First-principles data

LDA predicts that Mo8Ti (100) (#12) (18.0 Å thick) has an electron work function of 3.91 eV.